With ωB97X-D3(BJ), we obtain for the protonolysis reaction GeCl₃OH(g) + H₂O(g) → GeCl₂(OH)₂(g) + HCl(g) a Ge-Cl distance (reacting bond in the first reactant) of 2.12 Å, a Ge-Cl Mayer bond order (reacting bond in the first reactant) of 1.10, a Hirshfeld charge on the Ge in the first reactant of 0.48 e, a H-O distance (reacting bond in the second reactant) of 0.96 Å and a H-O Mayer bond order (reacting bond in the second reactant) of 1.00.

Calculations on the transition structure for the gas-phase insertion reaction between GeCl₄ and SiHCl to give GeCl₃SiHCl₂ (singlet-state reaction) with ωB97X-D3(BJ) yield a Ge-Cl distance (breaking bond) of 2.20 Å, a Ge-Cl Mayer bond order (breaking bond) of 0.82, a Ge-Si distance (forming bond) of 2.83 Å, a Ge-Si Mayer bond order (forming bond) of 0.39, a Si-Cl distance (forming bond) of 2.58 Å and a Si-Cl Mayer bond order (forming bond) of 0.41.

With ωB97X-D3(BJ), we obtain for the transition structure for formation of GeHCl₃ and GeH₃Cl via gas-phase ligand exchange of GeCl₄ with GeH₄ (singlet-state reaction) a Ge-Cl distance (forming bond) of 2.51 Å and a Ge-Cl Mayer bond order (forming bond) of 0.46.

Calculations on the protonolysis reaction GeCl(OH)₃(g) + H₂O(g) → Ge(OH)₄(g) + HCl(g) with ωB97X-D3(BJ) yield a Ge-Cl distance (reacting bond in the first reactant) of 2.12 Å, a Ge-Cl Mayer bond order (reacting bond in the first reactant) of 1.07, a Hirshfeld charge on the Ge in the first reactant of 0.59 e, a H-O distance (reacting bond in the second reactant) of 0.96 Å and a H-O Mayer bond order (reacting bond in the second reactant) of 1.00.

With ωB97X-D3(BJ), we obtain for the transition structure for gas-phase silyl-group transfer between GeCl₄ and Si₂Cl₆ to form GeCl₃SiCl₃ and SiCl₄ (singlet-state reaction) a Ge-Cl distance (breaking bond) of 2.28 Å, a Ge-Cl Mayer bond order (breaking bond) of 0.62, a Si-Si distance (breaking bond) of 2.93 Å, a Si-Si Mayer bond order (breaking bond) of 0.42, a Ge-Si distance (forming bond) of 3.09 Å and a Ge-Si Mayer bond order (forming bond) of 0.35.